Calculated properties

Q: What does r2SCAN give for delafossite CuGaO2 (R-3m) (-0.8% uniaxial strain along [0001])?
A: The energy relative to the unstrained cell is 0.991 meV/atom and the uniaxial stress, positive in tension is -3.644 GPa.

Q: What does PBEsol give for AlBN2 (Pmn21) (-1.5% biaxial strain in the (001) plane)?
A: The energy relative to the unstrained cell is 7.121 meV/atom and the mean in-plane stress, positive in tension is -9.516 GPa.

Q: What does PBEsol give for Zn$_2$Si$_2$PAs$_3$ (No. 5) (biaxially strained by +1% in the (001) plane)?
A: The energy relative to the unstrained cell is 1.909 meV/atom and the mean in-plane stress, positive in tension is 1.469 GPa.

Q: What does LDA give for PbO2 (I41/amd) (-3% biaxial strain in the (100) plane)?
A: The energy relative to the unstrained cell is 20.59 meV/atom and the mean in-plane stress, positive in tension is -7.742 GPa.

Q: What does r²SCAN+D3(BJ) give for boron sulfide (No. 36) (uniaxially strained by +1% along [100])?
A: The energy relative to the unstrained cell is 0.778 meV/atom and the uniaxial stress, positive in tension is 1.744 GPa.

Task: estimate the rVV10 result for FeSi-type RuSi (P213) (-3% uniaxial strain along [001]).
Answer: energy relative to the unstrained cell 7.118 meV/atom and uniaxial stress, positive in tension -5.888 GPa

Q: What does r²SCAN-L give for CuAu-ordered GaAlN2 (P-4m2) (+3.38% shear strain between [100] and [001])?
A: The energy relative to the unstrained cell is 6.488 meV/atom and the shear stress is 5.615 GPa.

Task: estimate the LDA result for KInO$_2$ (No. 194) (+2% biaxial strain in (11-20), no Poisson relaxation).
Answer: energy relative to the unstrained cell 8.206 meV/atom and mean in-plane stress, positive in tension 4.489 GPa

Task: estimate the PET-OMat-S (machine-learned potential) result for barium calcium tungstate (No. 12) (uniaxially strained by -1% along [001]).
Answer: energy relative to the unstrained cell 0.749 meV/atom and uniaxial stress, positive in tension -1.520 GPa

Q: What does r2SCAN give for BaAg2SnS2Se2 (C2) (+1% biaxial strain in the (001) plane)?
A: The energy relative to the unstrained cell is 0.833 meV/atom and the mean in-plane stress, positive in tension is 0.486 GPa.

Q: What does r2SCAN give for SnGeSi (P3m1) (-2% biaxial strain in the (0001) plane)?
A: The energy relative to the unstrained cell is 9.997 meV/atom, the mean in-plane stress, positive in tension is -3.236 GPa and the density of states within about 0.2 eV of the Fermi level is 0.022 states/eV per atom.

Q: What does PET-OMat-S (machine-learned potential) give for AgCu$_2$AuSn$_2$ (No. 107) (+5.4% shear, axes [110] and [001])?
A: The energy relative to the unstrained cell is 3.511 meV/atom and the shear stress is 0.951 GPa.

Q: What does MACE-MPA-0 (machine-learned potential) give for Ta$_2$Se$_3$ (No. 11) (biaxially strained by -2.4% in the (100) plane)?
A: The energy relative to the unstrained cell is 11.59 meV/atom and the mean in-plane stress, positive in tension is -3.872 GPa.

Task: estimate the r2SCAN result for ordered InP$_{0.8}$Sb$_{0.2}$ (No. 8) (+3% uniaxial deformation along [100], cell otherwise fixed).
Answer: energy relative to the unstrained cell 8.631 meV/atom and uniaxial stress, positive in tension 3.289 GPa

Task: estimate the PBEsol+D3(BJ) result for gallium(III) selenide (No. 109) (biaxially strained by -1.2% in the (001) plane).
Answer: energy relative to the unstrained cell 2.127 meV/atom and mean in-plane stress, positive in tension -1.040 GPa

Q: What does HSE06 give for CdCuOS (No. 129) (biaxially strained by -1.5% in the (100) plane) (remark: doubtful)?
A: The energy relative to the unstrained cell is 1.660 meV/atom.

Q: What does HSE06 give for MgLaCu$_2$ (No. 225) (biaxially strained by +2.4% in the (111) plane) (remark: doubtful)?
A: The energy relative to the unstrained cell is 2.103 meV/atom.

Q: What does SOGGA give for K$_3$ZnF$_6$ (No. 2) (biaxially strained by +3% in the (001) plane)?
A: The energy relative to the unstrained cell is 0.827 meV/atom and the mean in-plane stress, positive in tension is 0.219 GPa.

Q: What does WC give for Mg$_2$CdZnTe$_4$ (No. 115) (+3% biaxial strain in (110), no Poisson relaxation)?
A: The energy relative to the unstrained cell is 15.40 meV/atom and the mean in-plane stress, positive in tension is 2.326 GPa.

Q: What does rigid-ion Morse (force field) give for SrMg$_2$Ti$_2$O$_7$ (No. 44) (uniaxially strained by -2% along [100]) (remark: doubtful)?
A: The energy relative to the unstrained cell is 1.315 meV/atom and the uniaxial stress, positive in tension is -1.835 GPa.

Q: What does PET-OMat-S (machine-learned potential) give for Sn$_5$S$_2$Se$_2$Te (No. 160) (biaxially strained by -1.2% in the (10-10) plane)?
A: The energy relative to the unstrained cell is -0.814 meV/atom and the mean in-plane stress, positive in tension is -0.241 GPa.

Task: estimate the optPBE-vdW result for black phosphorus (No. 64) (+4.5% shear, axes [100] and [001]).
Answer: energy relative to the unstrained cell 6.776 meV/atom and shear stress 2.324 GPa

Task: estimate the PBEsol result for beryllium oxide (No. 136) (biaxially strained by +1.2% in the (001) plane).
Answer: energy relative to the unstrained cell 2.324 meV/atom and mean in-plane stress, positive in tension 4.819 GPa

Task: estimate the r²SCAN+D3(BJ)-ATM result for monoclinic Cu2GeS3 (Cc) (+0.75% biaxial strain in the (001) plane).
Answer: energy relative to the unstrained cell 1.094 meV/atom and mean in-plane stress, positive in tension 1.279 GPa

Q: What does r2SCAN give for ZnAlPSe (No. 160) (biaxially strained by +2.4% in the (0001) plane)?
A: The energy relative to the unstrained cell is 12.39 meV/atom and the mean in-plane stress, positive in tension is 3.756 GPa.

Q: What does PBEsol give for germanium disulfide (No. 43) (uniaxially strained by -1.6% along [010])?
A: The energy relative to the unstrained cell is 1.084 meV/atom and the uniaxial stress, positive in tension is -0.800 GPa.

Q: What does PBEsol give for ordered Mg$_{0.8}$Zn$_{0.2}$O (No. 139) (biaxially strained by -1.2% in the (001) plane)?
A: The energy relative to the unstrained cell is 2.842 meV/atom and the mean in-plane stress, positive in tension is -4.148 GPa.

Task: estimate the r2SCAN result for Sr$_2$ScSbO$_6$ (No. 87) (+1.6% biaxial strain in (110), no Poisson relaxation).
Answer: energy relative to the unstrained cell 7.902 meV/atom and mean in-plane stress, positive in tension 5.818 GPa

Task: estimate the r2SCAN result for α-tin monosulfide (-2.25% uniaxial deformation along [010], cell otherwise fixed).
Answer: energy relative to the unstrained cell 3.273 meV/atom and uniaxial stress, positive in tension -1.861 GPa

Q: What does MACE-MPA-0 (machine-learned potential) give for Sn2SeS3 (R-3m) (-2.4% biaxial strain in the (0001) plane)?
A: The energy relative to the unstrained cell is 8.150 meV/atom and the mean in-plane stress, positive in tension is -2.303 GPa.

Q: What does PBEsol give for ZnGa$_2$GeN$_4$ (No. 121) (biaxially strained by +1.5% in the (001) plane)?
A: The energy relative to the unstrained cell is 3.609 meV/atom and the mean in-plane stress, positive in tension is 3.496 GPa.

Task: estimate the MACE-MPA-0 (machine-learned potential) result for CdZn$_7$Se$_2$Te$_6$ (No. 25) (biaxially strained by -0.8% in the (010) plane).
Answer: energy relative to the unstrained cell 0.974 meV/atom and mean in-plane stress, positive in tension -0.671 GPa